DFT-LDA gives the (001) surface of Li4NH (space group I41/a) (4.9 Å film) an IP of 2.75 eV. GGA-PBE gives the SnSi$_{2}$ (11$\bar{2}$0) surface (space group P3m1, No. 156) (6.2 Å slab, dangling bonds saturated with H) an IP of 4.81 eV. GGA-PBE predicts that an atomically thin sheet of BiSbSeTe$_{2}$ has an IP of 5.20 eV. GGA-PBEsol predicts that an atomically thin sheet of SnS$_{2}$ has an IP of 6.73 eV. rev-vdW-DF2 gives an atomically thin sheet of Ga$_{4}$SeS$_{3}$ (space group Cm, No. 8) (3 layers thick) (remark: doubtful) an IP of 5.96 eV. HSE06@PBE gives the B1 MgSe (110) surface (film thickness 7.8 Å) an IP of 5.75 eV. GGA-PBEsol gives the SiSn (100) surface (space group Imm2, No. 44) (4.2 Å slab, dangling bonds saturated with H) an IP of 4.92 eV. PBE+D4 predicts that the (100) surface of Sr4As2O (space group I4/mmm) (9.7 Å film) has an IP of 2.56 eV. HSE06@PBE gives the (11-20) surface of MgZnSSe (space group P3m1) (4.0 Å film) an IP of 7.14 eV. DFT-LDA gives an atomically thin sheet of PbC$_{2}$O$_{4}$ (space group P$\bar{1}$, No. 2) (2 layers thick) an IP of 5.84 eV. GGA-PBEsol predicts that a sheet of Ga6Te2SeS3 (remark: doubtful) has an IP of 5.75 eV. GGA-PBEsol gives the PbSbS$_{2}$Br (100) surface (space group C2/m, No. 12) (film thickness 6.8 Å) an IP of 5.08 eV. DFT-LDA predicts that the Pb$_{2}$SSe (100) surface (space group Pmn2$_{1}$, No. 31) (film thickness 6.4 Å) has an IP of 4.73 eV. r2SCAN meta-GGA gives an atomically thin sheet of AlN an IP of 5.56 eV. r2SCAN+rVV10 gives a sheet of Hf2ZrTiS8 (space group P2/m) (3 layers) an IP of 6.57 eV. PBE+D3(BJ) gives the SnGe$_{2}$O$_{6}$ (001) surface (space group C2/c, No. 15) (film thickness 8.0 Å) an IP of 7.05 eV. HSE06 hybrid DFT predicts that the MgHg$_{2}$STe$_{2}$ (11$\bar{2}$0) surface (space group P3m1, No. 156) (film thickness 8.9 Å) has an IP of 5.90 eV. GGA-PBE predicts that the AlBN$_{2}$ (11$\bar{2}$0) surface (space group R3m, No. 160) (film thickness 5.7 Å) has an IP of 5.22 eV. vdW-DF-cx gives the (11-20) surface of SrCd2PSb (space group P3m1) (4.5 Å film) an IP of 4.34 eV. GGA-PBEsol predicts that the Mg$_{3}$HgSTe$_{3}$ (11$\bar{2}$0) surface (space group P3m1, No. 156) (film thickness 4.5 Å) has an IP of 5.69 eV. GGA-PBE predicts that the TlBiSSe (100) surface (space group C2/m, No. 12) (film thickness 7.5 Å) has an IP of 4.39 eV. GGA-PBEsol predicts that the (100) surface of rutile-type ZrO2 (space group P42/mnm) (9.8 Å film) has an IP of 7.44 eV. HSE06@PBE predicts that the (110) surface of zinc-blende AlAs (space group F-43m) (18.2 Å film) has an IP of 5.73 eV. Measurements on AlAs (F-43m) find an ionisation energy of 6 eV. GGA-PBE predicts that a sheet of WMoS4 (space group C2/m) (1 layer) has an IP of 5.82 eV.